Compound	Space group	Functional	Remark	ΔH_f [eV atom⁻¹]
TiWMo2Si8	I-4m2	PBEsol	-	-0.5
ScY2LaO6	P3m1, trigonal	PBE	-	-3.4
AlOs2GdC	Cmcm, orthorhombic	PBE+U	-	-0.3
Ir2PtCoSi4	Pm, monoclinic	PBEsol	doubtful: it includes the strain energy of another functional's geometry	-0.7
Al5P2As3	R3m	LDA	-	-0.5
Ta2F	Fmmm, orthorhombic	PBEsol	-	-0.8
CsSnClI2	Pmmm	PBEsol	-	-1.2
TiTaRu2	Pmma	MACE-MPA-0 (machine-learned potential)	-	-0.5